With PBEsol, we obtain for GaVO4 [I-4] a min. optical phonon freq. at Γ (imag. as negative) of 65.02 cm-1, an orientationally averaged electronic relative permittivity ε_r,∞ of 2.857, a long-wavelength refractive index n_∞ averaged over polarisation directions of 1.690 and a linear birefringence (e-ray index minus o-ray index) of 0.009.

With PET-MAD-S 1.6 (machine-learned potential), we obtain for Ba3Pt2AuAs3 [R32] a bulk modulus B_0 of 61 GPa.

With PBEsol, we obtain for Al3B2As5 [Imm2] (ε_biax = -1.5% in the (100) plane) a min. optical phonon freq. at Γ (imag. as negative) of 69.37 cm-1.

Calculations on Hf3ZrB4 [Cm] with optB86b-vdW (remark: doubtful: it includes the strain energy of another functional's geometry) yield an energy relative to the composition-weighted average of HfB and ZrB in their Cmcm forms of 2.475 meV/atom.

Calculations on CuGaZn [P4/nmm] (keeping the CuGaAl lattice) with PBEsol yield a room-temperature resistivity of 6 μΩ·cm.

Calculations on RaGaO6I [P312] with PBEsol yield a static relative permittivity of 10.

With HSE06, we obtain for Sr2CdAu [Amm2] (keeping the Sr2MgAu lattice) a calculated bandgap of 0.0 eV.

Calculations on Co4HfTiSi4 [Cmmm] with r2SCAN yield a dimensionless electron–phonon coupling λ_el-ph of 0.255 and an electron MFP at room temperature of 7.959 nm.

With HSE06, we obtain for Ta3Cr2 [R-3m] a bulk modulus B_0 of 224 GPa.

Calculations on BaMgZnGa2 [F222] with HISS yield a near-Fermi-level density of states (DOS, window half-width ≈ 0.4 eV) of 0.409 states/eV per atom.

Calculations on H2AlCl5 [P1] with SG4 yield an effective mass of electrons of 0.55 m_0.

Calculations on Hf3ZrCN3 [Pm-3m] with PBEsol yield a near-Fermi-level density of states (DOS, window half-width ≈ 0.2 eV) of 0.272 states/eV per atom, a Hill shear modulus of 182.9 GPa, a Hill-averaged Young's modulus of 450.3 GPa, an elastic stiffness coefficient c11 of 598.0 GPa, an elastic stiffness coefficient c12 of 119.2 GPa and an elastic stiffness coefficient c44 of 152.6 GPa.

With mTASK, we obtain for Hg2CdSTe2 [Cm] (keeping the Hg2ZnSTe2 lattice) a calculated bandgap of 0.6 eV.

Calculations on Cu2GeS2Se [Imm2] (-0.5% biaxial strain in the (001) plane) with r2SCAN yield an a-axis length of 3.811 Å, a b lattice parameter of 11.21 Å, a unit cell dimension c of 5.410 Å, a density of 4.928 g/cc, a mean NN distance of 2.277 Å and a shortest center-to-vertex distance in the Ge coordination polyhedron of 2.222 Å.

With MACE-MPA-0 (machine-learned potential), we obtain for BaY2O4 [Cmcm] a min. optical phonon freq. at Γ (imag. as negative) of 49.69 cm-1.

With r2SCAN, we obtain for Y2Mn2FeCoGe4 [C222] a V/N of 17 Å³ per atom.